indium zinc oxide (amorphous, 1 In per 2 Zn), In atom (bonded to 6 O; 3.80 Å from the defect) at interstitial H (charge -1; as H on metal; nearest metals Zn at 1.6 Å, In at 1.9 Å, Zn at 2.1 Å, Zn at 2.6 Å and Zn at 3.2 Å); HSE06 on r²SCAN geometries (remark: such values missed their lab check, which had only other elements; a learned potential made the glass; usually not the lowest form at this charge); ¹¹⁵In C_Q: 168 MHz
amorphous In-Ga-Zn oxide (In:Ga:Zn = 3:2:1), In atom (bonded to 6 O at 2.08 to 2.31 Å), defect-free, quenched sample 5; DFT-r2SCAN (remark: such values missed their lab check, which had only other elements; a learned potential made the glass); ¹¹⁵In C_Q: 232 MHz; quadrupole asymmetry parameter η: 0.48